First-principles data

| crystal | space group | system | method | remark | result |
|---|---|---|---|---|---|
| ScZrAl | I4mm | - | HSE12 | - | average volume per atom 21 Å^3/atom |
| NaAlSeS | C2 | - | PBEsol | - | Hill-averaged shear modulus GH 13.59 GPa; Young's modulus E in the Hill approximation 33.82 GPa; max. Γ phonon freq. (computed cell) 474.3 cm^-1; mixing energy relative to NaAlSe2 and NaAlS2 in the C2/c structure 5.698 meV/atom; Poisson's ratio (Voigt–Reuss–Hill average) 0.244; polycrystalline longitudinal sound velocity 3.704 km/s |
| monoclinic Ga2Al | C2/m | - | HISS+SOC | - | electronic density of states near the Fermi level (within about 0.2 eV) 0.274 states/eV per atom; Fermi velocity averaged over the Fermi surface 14.86 10⁵ m/s |
| D022 TaAl3 | I4/mmm | +1.5% shear strain between [100] and [001] | PBEsol | - | min. optical phonon freq. at Γ (imag. as negative) 162.7 cm^-1 |
| Ca2CuO2I | R-3m | - | r2SCAN | - | average volume per atom 21 Å^3/atom |
| tetragonal Zr2TaAuN | P4/mmm | - | MACE-MPA-0 (machine-learned potential) | - | Hill-averaged shear modulus GH 70.83 GPa; Young's modulus E in the Hill approximation 188.1 GPa; second-order elastic constant C11 283.5 GPa; second-order elastic constant C12 98.06 GPa; second-order elastic constant C13 133.6 GPa; second-order elastic constant C33 363.8 GPa |
| HfTaGaC | P-3m1 | - | HSE06 | doubtful: it includes the strain energy of another functional's geometry | formation enthalpy -0.7 eV atom⁻¹ |
| triclinic ScIn2AuO6 | P-1 | - | PBEsol | - | average volume per atom 12 Å^3/atom |